{"compound": "Pb8Te", "space_group": "R-3m", "method": "r2SCAN meta-GGA", "bulk modulus B0 [GPa]": 40}
{"compound": "(001)-oriented Sr₄Hf₃O₁₀ surface", "space_group": "I4/mmm, tetragonal", "method": "r2SCAN meta-GGA", "surface energy per unit area [J/m^2]": 0.92}